Simulation summary

According to PBE0-D3(BJ)//ωB97X-D3(BJ), the gas-phase dissociation SiEtF2 → SiEtF + F (remark: not checked against measurements) has a bond dissociation energy (BDE) at 0 K of 5.23 eV.

At the rev-vdW-DF2 level, the C₆H₆ adlayer on the Mo/N-terminated β-Mo₂N(001) surface (1.08 nm² cell) (remark: not checked against measurements) shows an E_ads per adsorbate at 0.9 nm⁻² (average, negative = bound) of -2.55 eV and an E_ads per adsorbate at 1.9 nm⁻² (average, negative = bound) of -2.57 eV.

At the LAK on r²SCAN geometries level, an O atom (neighbours Ga at 1.82 Å (which has 4 O), Zn at 2.02 Å (4 O), In at 2.12 Å (5 O); 2.85 Å from the defect) at an O vacancy (charge +1; the missing O was bonded to 1 In, 1 Ga and 2 Zn; nearest metals Zn at 2.1 Å, Zn at 2.1 Å, In at 2.5 Å, Ga at 2.9 Å and Ga at 3.2 Å) in amorphous indium gallium zinc oxide with an atomic ratio of In:Ga:Zn = 3:1:2 (remark: a learned potential made the glass; it may ionize in a larger cell; this form is never the stable one in HSE06) shows a l = 0 component of the spin population in the atom's PAW augmentation sphere of 0.004 electrons and a spin-up minus spin-down p occupancy of the atom's PAW sphere of 0.024 electrons.

At the DD-PBE0 on HSE06 geometries level, interstitial O in tetragonal rutile O₂Sn (charge +1, spin 1/2, about C1 symmetry, nucleus: O with 1 O at 1.31 Å and 2 Sn at 2.09 to 2.34 Å, part of the defect and with the most spin, mean of 2 alike) (remark: the sign means little, as η is near 1) shows an oxygen-17 quadrupole coupling constant (QCC) of -13.5 MHz.

At the r²SCAN-D4//ωB97X-D3(BJ) level, the gas-phase reaction NH3 + cyclo[NHSiH2NHSiH2] → NH2SiH2NHSiH2NH2 (second reactant: a molecular model of a silazane ring of two Si; surface modeled: silicon nitride) (remark: not checked against measurements; a structure keeps a stray imaginary mode) shows a ΔH‡(298 K) relative to separated reactants on the singlet surface of 46.7 kJ mol⁻¹.

According to detailed balance with unit sticking on optB88-vdW//rev-vdW-DF2, CH₃CHCHC(CH₃)O/RhAl(110) with mixed Al/Rh termination (remark: the same calculation in rev-vdW-DF2 missed its lab check on binding energies) has a log10 k_des (s⁻¹) at 200 °C of 1.4, a log10 k_des (s⁻¹) at 300 °C of 4.5 and a log10 k_des (s⁻¹) at 400 °C of 6.6.

According to r²SCAN+rVV10, a free-standing (011) film of 8 cation layers cut from polar orthorhombic (Pca21) HfO2 (polar axis c, with 1 × (F⁻ added on the positive face and H⁺ added on the negative face) per 37 Å² cell) (remark: not checked against measurements; rough, as the bare film leaves this phase) has an energy of reaction of the pristine film with HF, per charge pair formed on its faces (negative if exothermic) of -2.069 eV.

At the harmonic transition-state theory on r²SCAN+rVV10//rev-vdW-DF2 level, the elementary step *O₃ → *O₂ + *O on Ir(111) in the presence of 1.2 adsorbed MeCp per nm² (1.61 nm² cell) (remark: the same calculation in rev-vdW-DF2 missed its lab check on clean surfaces' barriers; an adsorbed state may be short-lived; it may split as it lands; no saddle, as the path falls straight to the products) shows a log10 of the forward rate constant in s⁻¹ at 200 °C of 12.5, a log10 of the forward rate constant in s⁻¹ at 300 °C of 12.4 and a log10 of the forward rate constant in s⁻¹ at 400 °C of 12.3.

According to LC-ωPBE-D3(BJ)/SMD//B3LYP-D4, the aqueous cleavage of the Si-O bond of Si(OH)2-O in the ring Si(OH)2O(SiH2O)2 (a cluster model of strained SiO2) by HF with H3O⁺ (3 further explicit waters, etchant at 1 mol/L, its parts already together, associative path) (remark: this method missed its lab check; in ωB97M-V/SMD it lies below a neighboring minimum, so is no barrier from that side) has a TS3 free energy vs. free reactants (Si-O bond rupture, 25 °C) of 48.2 kJ mol⁻¹.

According to optB88-vdW//rev-vdW-DF2, the elementary step CH₃NH₂* + * → CH₂NH₂* + H* on Co(0001) (remark: not checked against measurements) has a reaction energy for separately adsorbed reactants and products of 0.20 eV.

According to DFT-r2SCAN, a vacancy of O next to a vacancy of O in beta-Ga2O3 [C2/m] (charge 0, on the O site with 3 Ga at 1.84 to 1.94 Å) (remark: such values missed their lab check) has an initial-state O 1s BE shift vs. the perfect crystal (avg. of 4 atoms, 2.4 Å from defect center) of 0.04 eV, an initial-state O 1s BE shift vs. the perfect crystal (avg. of 4 atoms, 3.8 Å from defect center) of 0.17 eV, an initial-state O 1s BE shift vs. the perfect crystal (avg. of 4 atoms, 4.0 Å from defect center) of -0.24 eV and an initial-state O 1s BE shift vs. the perfect crystal (avg. of 2 atoms, 4.2 Å from defect center) of 0.12 eV.

According to DFT-r2SCAN, an O atom (bonded to 1 In and 2 Ga; 3.56 Å from the defect) at an O vacancy (charge +2; the missing O was bonded to 2 In and 1 Ga; nearest metals In at 2.1 Å, In at 2.7 Å, Ga at 3.0 Å, Ga at 3.1 Å and Ga at 3.2 Å) in non-crystalline In-Ga oxide of metal composition In:Ga = 1:1 (remark: such values missed their lab check; a learned potential made the glass; includes a lasting rearrangement of the glass) has a C_Q(¹⁷O) of 5.17 MHz and a quadrupolar asymmetry parameter η_Q of 0.44.

According to DFT-HSE06, a vacancy of Hf next to a vacancy of O in HfSiO4 [I41/amd] (in its lowest form at each charge) (remark: not checked against measurements) has a change in defect formation energy at -1.5% volumetric strain under hydrostatic deformation, charge state 0 of 105 meV, a change in defect formation energy at +1.5% volumetric strain under hydrostatic deformation, charge state 0 of -164 meV, a change in defect formation energy at -2% biaxial strain in the (001) plane for charge state 0 of -74 meV, a change in defect formation energy at +2% biaxial strain in the (001) plane for charge state 0 of -262 meV, a change in defect formation energy at -1% strain under uniaxial stress along [100] for charge state 0, most favorable orientation of -106 meV and a change in defect formation energy at +1% strain under uniaxial stress along [100] for charge state 0, most favorable orientation of -157 meV.

At the rev-vdW-DF2//r²SCAN+rVV10 level, the reaction O-H* + MoCl5 → O-MoCl4* + HCl at a full inhibitor layer of ethanol (bound by EtOH + OH* → C2H5O* + H2O; 3.4 per nm²) on amorphous MoO₃ with 4.1 OH/nm² (model of the native oxide on Mo) (1.46 nm² cell) (remark: not checked against measurements; one patch of a glass that a learned potential made) shows an overall reaction energy, separated reactants to separated products of 0.00 eV.

According to DFT (LDA), antiparallel bilayer PtSe₂ with AbC AcB stacking (under a vertical pressure of 2 GPa, sites lettered from the bottom, anions in capitals) (remark: not checked against measurements) has a VBM energy with the top-side vacuum level set to zero of -4.994 eV and an energy of the conduction band bottom with the top-side vacuum level set to zero of -4.688 eV.

At the r²SCAN+rVV10 level, CO/Rh(111), clean surface (coverage 1.01 per nm², intact) (remark: this method missed its lab check) shows an E_ad (negative values indicate attraction to the surface) of -2.24 eV.

According to LAK on r²SCAN geometries, an H atom (neighbours Ga at 1.58 Å (which has 3 O), In at 2.13 Å (4 O); nearest O at 2.59 and 2.79 Å) at an O vacancy holding one H (charge 0; as H on metal; the missing O was bonded to 1 In and 2 Ga; nearest metals Ga at 1.7 Å, In at 2.3 Å, Ga at 2.5 Å, Ga at 3.5 Å and Zn at 3.6 Å) in low-density amorphous structure of InGaZnO₄ at 5.53 grams per cubic centimetre (remark: a learned potential made the glass; it may ionize in a larger cell; this form is never the stable one in HSE06) has a l = 0 component of the spin population in the atom's PAW augmentation sphere of 0.014 electrons.

At the DFT-HSE06 level, V_O near the interfaces of a HfO₂/SiO₂ bilayer on Si(110) (0.6 Å into the amorphous SiO2 from interface 2, the first interface of SiO2 with HfO2, at a site bonded to 2 Hf + 1 Si) (remark: one site in one model) shows a net spin moment of the cell at charge +1 of 1 μ_B, a shortest Si-Hf internuclear distance across the vacancy with the defect in charge state +1 of 3.58 Å and a highest Hirshfeld atomic spin density, on Hf, q = +1 of 0.31 μ_B.

At the rev-vdW-DF2 level, α-quartz O₂Si [P3₂21, #154] shows a top of the phonon spectrum, neglecting LO/TO splitting of 1191 cm-1, a phonon zero-point energy of 0.102 eV atom⁻¹ and a vibrational entropy S_vib(298 K), per mol f.u. of 42.7 J/(mol K).

According to ωB97X-D3(BJ), the transition state of the gas-phase oxidative addition Ir(Me-amd)(CO)2 + HCl → IrH(Me-amd)Cl(CO)2 (singlet path; Me-amd: N,N'-dimethylacetamidinate) has a breaking Cl–H bond length of 1.78 Å, a MBO of the breaking Cl–H bond of 0.32, a r(Ir–Cl) for the bond being formed of 2.71 Å, an Ir–Cl Mayer bond order (forming bond) of 0.40, a r(Ir–H) for the bond being formed of 1.60 Å and an Ir–H Mayer bond order (forming bond) of 0.64.

According to DFT-r2SCAN, a Ga atom (bonded to 4 O; 3.71 Å from the defect) at interstitial H (charge -1; as a hydroxyl; nearest metals Zn at 2.3 Å, Ga at 2.5 Å, Ga at 2.5 Å, Zn at 2.6 Å and Zn at 2.8 Å) in amorphous In-Ga-Zn oxide (In:Ga:Zn = 2:1:2) (remark: such values missed their lab check; a learned potential made the glass; metals trap two of the electrons, and in HSE06 such forms are almost never as stable as charge +1) has a ⁷¹Ga quadrupole coupling constant (C_Q) of -15.2 MHz and a quadrupolar asymmetry parameter η_Q of 0.59.

At the RPBE//rev-vdW-DF2 level, conversion of the ring species cyclo[CH₂CH₂CH₂CH₂CH₂CH]* to cyclo[CH₂CH₂CH₂CH₂CHCH]* with release of H* onto W(110) (remark: not checked against measurements) shows a reaction energy for separately adsorbed reactants and products of -0.56 eV.

According to RPBE//rev-vdW-DF2, rock-salt PSc [Fm3̄m, #225] (remark: not checked against measurements) has a ΔH_f (from solid Sc and black phosphorus) of -1.5 eV atom⁻¹.

At the r²SCAN-D4//ωB97X-D3(BJ) level, the gas-phase dissociative electron attachment e⁻ + RhOBr → RhO⁻ + Br (remark: not checked against measurements) shows a thermodynamic energy threshold E_thr at 0 K of 1.49 eV.